Calculated properties

NiCu5 (P-3m1), (10-10) surface, 4.3 Å film by PBEsol => work function 4.77 eV
ZrNiSi (I4/mmm), (001) surface, 6.5 Å film by rMS-RPBEl => work function 2.75 eV
L21 InPd₂Mn, (110) face, 4.5 Å film by PBEsol => work function 4.49 eV
Ga₃ZnCo₄ (R3̄m), (112̄0) face, 10.0 Å film by HSE06 (remark: doubtful: the cells may be in different spin or electronic states, so their differences needn't come from the stated change) => work function 4.63 eV
TaHf₂Si₂ (P4/mbm), (100) face, 16.9 Å film by r2SCAN => work function 3.98 eV
ZnRh₃Nb₂ (P4/mmm), (110) face, 8.1 Å film by LDA => work function 4.53 eV
SnSc₂N (P6₃/mmc), (112̄0) face, 4.9 Å film by r2SCAN => work function 2.93 eV
Rh₃Ir (Pmmm), (110) face, 4.4 Å film by r2SCAN => work function 5.30 eV